Simulation summary

[r2SCAN+rVV10] TiGe2(111)/PrOI(001): shortest distance across = 3.63 Å, interface dipole = 0.22 eV